Computed values

- a free-standing (101) film of 8 cation layers cut from polar orthorhombic (Pca21) HfO2, polar axis c, with 2 H2O taken up on each face and 1 × (H⁺ taken off on the positive face and H⁺ added on the negative face) per 36 Å² cell: r2SCAN+rVV10 (remark: not checked against measurements) mean cation q_Bader (cation layer 7 from the +P face) 2.67 e, mean cation q_Bader (cation layer 8 from the +P face) 2.65 e
- unsupported 8-cation-layer Hf0.5Zr0.5O2 (001) slab cleaved from the monoclinic P21/c phase, alternate-plane Hf/Zr ordering, with in-plane lattice relaxation, areas of the bulk-truncated slab, bare surfaces: r2SCAN+rVV10 (remark: not checked against measurements) mean cation q_Bader (cation layer 7 from the higher-E_vac face) 2.66 e, mean cation q_Bader (cation layer 8 from the higher-E_vac face) 2.60 e
- vacuum-separated ZrO2 (111) slab containing 8 cation planes and constructed from the non-centrosymmetric orthorhombic structure (space group Pca2_1), c-axis polarization, per 46 Å² cell: 1 extra F⁻ on the positive side, 1 F in place of O on the negative side: r2SCAN+rVV10 (remark: not checked against measurements) mean cation q_Bader (cation layer 7 from the +P face) 2.68 e, mean cation q_Bader (cation layer 8 from the +P face) 2.66 e